Computed values

RhPt₂Zn in C2/m by PBEsol+DMFT → largest long-lived d-shell local moment in the paramagnetic state 0.114 μ_B, highest instantaneous on-site magnetic moment of the d electrons 1.240 μ_B, quasiparticle mass enhancement 1.097